Calculated properties

According to r2SCAN meta-GGA, tetragonal PdTi<sub>3</sub>Zn<sub>4</sub> (P4/mmm, No. 123) has a titanium 3d density of states at the Fermi energy per eV per titanium atom of 0.77, a palladium 4d density of states at the Fermi energy per eV per palladium atom of 0.17 and a zinc 3d density of states at the Fermi energy per eV per zinc atom of 0.011.
According to r2SCAN meta-GGA, trigonal Cu<sub>8</sub>InSc<sub>3</sub> (P3m1, No. 156) has a scandium 3d density of states at the Fermi energy per eV per scandium atom of 0.97, a copper 3d density of states at the Fermi energy per eV per copper atom of 0.12, an indium 5s density of states at the Fermi energy per eV per indium atom of 0.039 and an indium 5p density of states at the Fermi energy per eV per indium atom of 0.36.
At the r2SCAN meta-GGA level, orthorhombic AuCu<sub>3</sub>Sr<sub>4</sub> (Pmm2, No. 25) shows a strontium 4d density of states at the Fermi energy per eV per strontium atom of 0.67, a copper 3d density of states at the Fermi energy per eV per copper atom of 0.060 and a gold 5d density of states at the Fermi energy per eV per gold atom of 0.049.
According to r2SCAN meta-GGA, trigonal Ba<sub>3</sub>InNb<sub>2</sub>O<sub>9</sub> (P-3m1, No. 164) has a barium 5d density of states at the Fermi energy per eV per barium atom of 0.050, an indium 5s density of states at the Fermi energy per eV per indium atom of 0.001, an indium 5p density of states at the Fermi energy per eV per indium atom of 0.012, a niobium 4d density of states at the Fermi energy per eV per niobium atom of 1.07 and an oxygen 2p density of states at the Fermi energy per eV per oxygen atom of 0.055.
According to r2SCAN meta-GGA, rhombohedral AsBa<sub>2</sub>Pd<sub>6</sub>Sn (R-3m, No. 166) has a barium 5d density of states at the Fermi energy per eV per barium atom of 0.34, a palladium 4d density of states at the Fermi energy per eV per palladium atom of 0.25, a tin 5s density of states at the Fermi energy per eV per tin atom of 0.039, a tin 5p density of states at the Fermi energy per eV per tin atom of 0.90, an arsenic 4s density of states at the Fermi energy per eV per arsenic atom of 0.091 and an arsenic 4p density of states at the Fermi energy per eV per arsenic atom of 0.25.
At the r2SCAN meta-GGA level, In14BiSb (Amm2) shows an indium 5s density of states at the Fermi energy per eV per indium atom of 0.097, an indium 5p density of states at the Fermi energy per eV per indium atom of 0.31, a bismuth 6s density of states at the Fermi energy per eV per bismuth atom of 0.032, a bismuth 6p density of states at the Fermi energy per eV per bismuth atom of 0.41, an antimony 5s density of states at the Fermi energy per eV per antimony atom of 0.043 and an antimony 5p density of states at the Fermi energy per eV per antimony atom of 0.40.
According to r2SCAN meta-GGA, orthorhombic LaMg<sub>10</sub>Pd<sub>2</sub> (Fmmm, No. 69) has a lanthanum 5d density of states at the Fermi energy per eV per lanthanum atom of 1.79, a lanthanum 4f density of states at the Fermi energy per eV per lanthanum atom of 0.10 and a palladium 4d density of states at the Fermi energy per eV per palladium atom of 0.15.
According to r2SCAN meta-GGA, tetragonal InPt<sub>4</sub>Sr<sub>2</sub>Zn<sub>3</sub> (P-4m2, No. 115) has a strontium 4d density of states at the Fermi energy per eV per strontium atom of 0.32, a platinum 5d density of states at the Fermi energy per eV per platinum atom of 0.17, a zinc 3d density of states at the Fermi energy per eV per zinc atom of 0.008, an indium 5s density of states at the Fermi energy per eV per indium atom of 0.081 and an indium 5p density of states at the Fermi energy per eV per indium atom of 0.61.
According to r2SCAN meta-GGA, orthorhombic Au<sub>6</sub>PdSn (Amm2, No. 38) has a palladium 4d density of states at the Fermi energy per eV per palladium atom of 0.36, a gold 5d density of states at the Fermi energy per eV per gold atom of 0.10, a tin 5s density of states at the Fermi energy per eV per tin atom of 0.16 and a tin 5p density of states at the Fermi energy per eV per tin atom of 0.45.
According to r2SCAN meta-GGA, tetragonal CoPtSc<sub>2</sub> (P4/mmm, No. 123) has a scandium 3d density of states at the Fermi energy per eV per scandium atom of 0.36, a cobalt 3d density of states at the Fermi energy per eV per cobalt atom of 0.12 and a platinum 5d density of states at the Fermi energy per eV per platinum atom of 0.15.
At the r2SCAN meta-GGA level, orthorhombic ordered Mg<sub>1.5</sub>Zn<sub>1.5</sub>Au (Cmcm, No. 63) shows a gold 5d density of states at the Fermi energy per eV per gold atom of 0.047 and a zinc 3d density of states at the Fermi energy per eV per zinc atom of 0.005.
At the r2SCAN meta-GGA level, orthorhombic MoNi<sub>2</sub>Rh (Pmm2, No. 25) shows a molybdenum 4d density of states at the Fermi energy per eV per molybdenum atom of 0.77, a nickel 3d density of states at the Fermi energy per eV per nickel atom of 0.59 and a rhodium 4d density of states at the Fermi energy per eV per rhodium atom of 0.51.